Computed values

MACE-MPA-0 (machine-learned potential) gives CsRbKScH6 [F-43m] (remark: doubtful: the cell and its end members may not have kept one structure) a ΔE<sub>mix</sub> vs. Fm-3m Rb<sub>2</sub>KScH<sub>6</sub> and Fm-3m Cs<sub>2</sub>KScH<sub>6</sub> of 0.251 meV atom⁻¹.